Computed values

We ran PBEsol on Sc₃Zr (space group Pmmn, orthorhombic) and found that its elastic Debye temperature is 350.9 K. When Sc4PAsSb2 (space group Imma) is calculated with PET-OMat-S (machine-learned potential), the elastic Debye temperature is 336.0 K. When Ti₄Ni₃PtGe₄ (space group P4̄3m, cubic) is calculated with HSE06, the elastic Debye temperature is 447.7 K. We ran SevenNet-0 (machine-learned potential) on VAs4 (space group C2/c) and found that its elastic Debye temperature is 230.9 K. When ScCu₂Ag₃ (space group Imm2, orthorhombic) is calculated with PET-MAD-S 1.6 (machine-learned potential), the elastic Debye temperature is 293.3 K. When ordered CaGa₂Sn₀.₂₅Ge₀.₇₅ (space group I4/mmm, tetragonal) is calculated with PET-MAD-S 1.6 (machine-learned potential), the elastic Debye temperature is 276.6 K. When BaZnGa (space group Pnma, orthorhombic) is calculated with PBEsol, the elastic Debye temperature is 202.2 K. We ran PBEsol on HfPd2Cu (space group I4/mmm) and found that its elastic Debye temperature is 325.4 K. When RbSrCl3 (space group Pnma) is calculated with PBEsol, the elastic Debye temperature is 177.9 K. When ordered In₀.₂₅Al₀.₇₅P₀.₅Sb₀.₅ (space group P3m1, trigonal) is calculated with PBEsol, the elastic Debye temperature is 314.6 K. When Ga₃NPSb (space group Cm, monoclinic) is calculated with MACE-MPA-0 (machine-learned potential), the elastic Debye temperature is 291.6 K. When MgCoGa₂ (space group P2₁/c, monoclinic) is calculated with PBEsol, the elastic Debye temperature is 413.7 K. We ran r2SCAN on Li6TaNb4VCo6Al6 (space group P1) and found that its elastic Debye temperature is 533.1 K. When FeSeS (space group P2₁/c, monoclinic) is calculated with PBEsol, the elastic Debye temperature is 580.4 K. When ZrV₂Mn (space group Immm, orthorhombic) is calculated with PBEsol, the elastic Debye temperature is 335.3 K. We ran PBEsol on KCuTe (space group P6̄m2, hexagonal) and found that its elastic Debye temperature is 228.8 K. When Cu₂CdSiO₄ (space group Pmn2₁, orthorhombic) is calculated with SevenNet-0 (machine-learned potential), the elastic Debye temperature is 301.1 K. When V₃Nb₂Cr₂ (space group C2/m, monoclinic) is calculated with MACE-MPA-0 (machine-learned potential), the elastic Debye temperature is 329.2 K. When Mo₂PtC (space group P3̄m1, trigonal) is calculated with PBEsol, the elastic Debye temperature is 450.9 K. When Fr4HfTe4 (space group I-42m) is calculated with PBEsol, the elastic Debye temperature is 78.45 K. We ran MACE-MPA-0 (machine-learned potential) on K₂RbAuBr₂ (space group Imm2, orthorhombic) and found that its elastic Debye temperature is 131.7 K. We ran PBEsol on Ba₂InTe₄ (space group P2₁/m, monoclinic) and found that its elastic Debye temperature is 154.3 K. When Sc2Al3Ge2 (space group C2/m) is calculated with r2SCAN, the elastic Debye temperature is 497.8 K. We ran HSE06 on ordered Hf₀.₅Ti₀.₅O₂ (space group I4₁md, tetragonal) and found that its elastic Debye temperature is 580.8 K.